Calculated properties

compound  space group  method  remark  result
Ag₄Mg₉Sc₁₁  Cmmm  r²SCAN  -  mean Sc Bader volume 16.4 Å3; mean Mg Bader volume 21.0 Å3; mean Ag Bader volume 38.6 Å3
C15 Rh₂Eu  -  r²SCAN  -  magnetic moment on the europium atom 6.71 μ_B; magnetic moment on the rhodium atom -0.37 μ_B
Sc3MnNi2  P4/mmm  r²SCAN  metallic, and in good metals electrons carry most of the heat  bulk-to-shear modulus ratio 1.89; compressional wave velocity 5.48 km/s; transverse wave speed cT 3.05 km/s; Debye-averaged speed of sound 3.40 km/s; θD 395 K; κ_min 0.98 W/(m·K)
InYbBr₃  Cmcm  r²SCAN+rVV10  -  distance to the convex hull 25 meV per atom; cohesive energy Ec 3.48 eV/atom; theoretical density 5.58 g/cm3; heat of formation with spin-orbit effects included -1.584 eV/atom
C14H32MgN10O16  P-1  r²SCAN+rVV10  -  mean net atomic charge of Mg from Bader analysis 1.78 e; mean net atomic charge of C from Bader analysis 1.03 e; mean net atomic charge of O from Bader analysis -1.21 e; mean net atomic charge of N from Bader analysis -1.11 e; mean net atomic charge of H from Bader analysis 0.44 e
ZrSnSb  Fddd  r²SCAN  -  occupation n_4d per Zr atom 3.2; occupied Zr 4d band center relative to the Fermi level -1.73 eV; occupation n_5s per Sn atom 1.5; occupied Sn 5s band center relative to the Fermi level -6.91 eV; occupation n_5p per Sn atom 2.5; occupied Sn 5p band center relative to the Fermi level -2.28 eV
Rb2NaAmCl6  C2/m  r²SCAN+rVV10  -  ΔE to next VB (same spin) 0.00 eV
C4H14F5InN2  Ibam  r²SCAN+rVV10 shifted to the HSE06 gap  -  refractive index n (λ → ∞) 1.51; ε∞ 2.27; n(589 nm) 1.52; static electronic birefringence 0.005; birefringence at 589 nm 0.005; V-number 81
Sr3Au4Si2  C2/m  r²SCAN  metallic, and in good metals electrons carry most of the heat  bulk-to-shear modulus ratio 2.23; compressional wave velocity 3.51 km/s; transverse wave speed cT 1.86 km/s; Debye-averaged speed of sound 2.08 km/s; θD 212 K; κ_min 0.47 W/(m·K)
Pt₉CrSb₂  P4/mmm  r²SCAN  -  occupation n_5p per Sb atom 3.0; occupied Sb 5p band center relative to the Fermi level -5.99 eV
PuNaFr₂At₆  Fm3̄m  r²SCAN+rVV10  -  theoretical density 6.59 g/cm3; heat of formation with spin-orbit effects included -1.207 eV/atom
RhFe₂  P4/mmm  r²SCAN  -  magnetic moment 2.34 μ_B/atom
Sn₄Sc₃Ba₂  P2₁/c  r²SCAN  -  dNN(Sc–Sn) 2.98 angstrom; Sn–Sn nearest-neighbor distance 2.98 angstrom; dNN(Ba–Sn) 3.42 angstrom
C₁₂H₂₀CuN₁₀O₆  P1̄  r²SCAN+rVV10 shifted to the HSE06 gap  -  photon energy hν at the 1 per micron onset of direct absorption 4.27 eV; theoretical optical absorption onset relative to Eg 0.02 eV; photon energy hν at the 10 per micron onset of direct absorption 5.80 eV; absorption coefficient at 589 nm from direct transitions 0.00 per μm; limiting efficiency of a 0.5-micrometre-thick solar cell based on the direct absorption spectrum 0.0 %
ullmannite-type NiSbSe  -  r²SCAN  -  CIELAB lightness L* 75; a* 2; CIE 1976 b* coordinate -6; CIE 1976 a,b chroma 6
In4GaBi2  Cmmm  r²SCAN+rVV10  -  mean In Bader volume 25.7 Å3; mean Ga Bader volume 21.6 Å3; mean Bi Bader volume 34.5 Å3
Fe₂YB₆  Immm  r²SCAN  -  mean net atomic charge of Y from Bader analysis 1.75 e; mean net atomic charge of Fe from Bader analysis 0.50 e; mean net atomic charge of B from Bader analysis -0.46 e
FeBa₂N₂  C2/m  r²SCAN  -  mean net atomic charge of Ba from Bader analysis 1.28 e; mean net atomic charge of Fe from Bader analysis 0.70 e; mean net atomic charge of N from Bader analysis -1.63 e
Cu₄NbTi  Immm  r²SCAN  -  bulk modulus B0 166 GPa
Na₂Al₂Si₃O₁₀·2H₂O  Fdd2  r²SCAN  -  hole effective mass along the c axis 1.3 m_0
C₁₈H₁₅NO₃  P1̄  r²SCAN+rVV10  -  distance to the convex hull 179 meV per atom; cohesive energy Ec 5.23 eV/atom; theoretical density 1.48 g/cm3
Ca2Pd4AgSn3  P-4m2  r²SCAN  -  interband imaginary permittivity ε″ at 3 eV 6.3; interband imaginary permittivity ε″ at 5 eV 5.3
MoTa₂Ti₄  P1̄  r²SCAN  -  principal component of the electric field gradient at the tantalum site -7.11 ×10²¹ V/m²; electric field gradient asymmetry η at the tantalum nucleus 0.41; absolute value of eQV_zz/h at the tantalum nucleus 545 MHz; highest pure quadrupole resonance frequency of tantalum 115 MHz; principal component of the electric field gradient at the molybdenum site 5.88 ×10²¹ V/m²; electric field gradient asymmetry η at the molybdenum nucleus 0.86
Pt₉Pd₂Ir  P4/mmm  r²SCAN  -  magnetic moment 0.00 μ_B/atom